First-principles data

r2SCAN + SOC predicts that electrons in Cd3ZnTe4 (space group I-42m) has a thermoelectric power at 300 K and a carrier density of 1e+18 cm⁻³ of -200 μV K⁻¹ and a thermoelectric power at 300 K and a carrier density of 1e+19 cm⁻³ of -65 μV K⁻¹.
r2SCAN meta-GGA gives BaH$_{2}$ (space group #62) (T/K = 300) a third-order anharmonic force in classically sampled thermal configurations as a percent of the harmonic force of 22, a percent of heat-carrying phonon scattering due to four-phonon processes of 7 and a percentage of κ$_{lat}$ carried by phonon coherences of 4.